DFT results

## HfGe2O6 (C2/c), (100) surface
r²SCAN results
surface energy σ: 0.89 J/m^2